Computed values

Si(100)-(2×1) with coadsorbed NH₂ and H (one pair per dimer, all NH₂ along one edge of the dimer row), band of the antisymmetric C-H stretch of CH3 bonded to C (6 modes per cell) at the reacting site after the step N-H* + Hf(NEtMe)4 → N-Hf(NEtMe)3* + HNEtMe, 1.2 nm² cell
functional: DFT-PBEsol
remark: the product may have lower forms
⟨d⟩ of the stretching bonds: 1.104 Å